B2PN, two-dimensional crystal, ε_biax = +3% in plane | DFT-r2SCAN | lowest optical phonon at the zone centre (negative if imaginary) 159.8 cm⁻¹
SrCaVO4 (space group I4mm) | CHGNet 0.3.0 (machine-learned potential) | lowest optical phonon at the zone centre (negative if imaginary) 65.71 cm⁻¹
L12 ZrIr3, ε_biax = +0.5% in the (001) plane | MACE-MPA-0 (machine-learned potential) | lowest optical phonon at the zone centre (negative if imaginary) 97.53 cm⁻¹
LaH2F (space group P6/mmm), ε_[11-20] = +0.8%, uniaxial | DFT-PBEsol | lowest optical phonon at the zone centre (negative if imaginary) 46.32 cm⁻¹
PbLa3As3S (space group P-6m2) | MACE-MPA-0 (machine-learned potential) | lowest optical phonon at the zone centre (negative if imaginary) -26.44 cm⁻¹
Ga2BP2Sb (space group P3m1) | DFT-PBE | lowest optical phonon at the zone centre (negative if imaginary) 49.89 cm⁻¹
CdGeAs4O2 (space group P-6m2) | MACE-MPA-0 (machine-learned potential) (remark: doubtful: it relaxed to a cell whose proportions differ from the given one's by over 8%) | lowest optical phonon at the zone centre (negative if imaginary) -255.7 cm⁻¹
Ba2ZrSnO6 (space group P4/mmm) | DFT-PBE | lowest optical phonon at the zone centre (negative if imaginary) 86.91 cm⁻¹
NiHgZn2 (space group P4/mmm) | PET-OMat-S (machine-learned potential) | lowest optical phonon at the zone centre (negative if imaginary) 18.66 cm⁻¹
Ta2O5 (space group Cmmm), -0.5% biaxial strain in the (001) plane | DFT-PBEsol | lowest optical phonon at the zone centre (negative if imaginary) -25.34 cm⁻¹ | mean electronic relative permittivity 5.511 | long-wavelength refractive index (mean over directions) 2.348; vs measured: unstrained Ta2O5 (phase not stated): electronic permittivity = 4.8, refractive index = 2.24 (single crystal, at 514.5 nm)
Au2BrF (space group I41md) | SevenNet-0+D3(BJ) (machine-learned potential) (remark: doubtful: it relaxed to a cell whose proportions differ from the given one's by over 8%) | lowest optical phonon at the zone centre (negative if imaginary) 41.74 cm⁻¹
ordered Hf0.5Ti0.5O2 (space group I-4m2), shear strain of +1.5% between the [110] and [001] directions | DFT-PBE (remark: doubtful: the cells may differ in a second way, such as a distortion that only some of them made, so their differences needn't come from the stated change) | lowest optical phonon at the zone centre (negative if imaginary) 85.72 cm⁻¹ | mean electronic relative permittivity 5.122 | long-wavelength refractive index (mean over directions) 2.263; vs measured: Hf0.5Ti0.5O2 (orthorhombic, Pbcn): refractive index = 2.08 (film, at 550 nm, as deposited, XPS Hf:Ti 0.48:0.52)